Computed values

Task: estimate the r2SCAN meta-GGA result for tetragonal AgAlMg2Te4 (I-42m, tetragonal) (-1.5% (100) biaxial strain).
Answer: CBM effective mass 0.18 m₀

Q: What does MGGAC give for rhombohedral C2CaO6Sn (R-3, rhombohedral) (+1.5% (0001) biaxial strain) (remark: doubtful)?
A: The CBM effective mass is 1.22 m₀.